Calculated properties

- hydroxylated monoclinic HfO2(-111) slab carrying 2.3 terminal OH groups, 2.3 bridging OH groups and 2.3 H2O molecules per square nanometer of surface, surface Hf atom (bonded to 8 O; 2.2 Å below the adsorbate-free surface's top heavy atom) beside reacted XeF2 (split into Xe (with no bond to the surface) and 2 × F (on Hf)), adsorption density 0.76 nm⁻²: HSE06 ΔSCF on r²SCAN+rVV10 geometries (remark: its lab check passed, but had no case like this; its calibration, in a metal, may not carry over; other products may be lower; less sure for a transition metal in a compound) core-level Hf 4f7/2 binding energy (from the vacuum level of the adsorbate-free surface, calibrated to one measured line) 20.95 eV